Simulation summary

| formula | space group | system | method | remark | decrease in the lattice contribution to the thermal conductivity at 300 K [%] | added lattice thermal resistivity Δ(1/κ_L) at 300 K [m K/kW] |
|---|---|---|---|---|---|---|
| 4H-SiC | P63mc | Ni on C's site, 4H polytype, quasi-cubic (k) C site, charge +2, Ni relaxed off the site, like an interstitial beside a vacancy, no free-carrier scattering, 1e20 defects/cm³, averaged over directions | HSE06 (partly with r2SCAN force constants) + T-matrix and Boltzmann transport | the same calculation in r2SCAN missed its lab check on dopants that give free carriers; the defect's scattering is probably a little low; from a small supercell, whose images affect the defect strongly | 70 | 4.9 |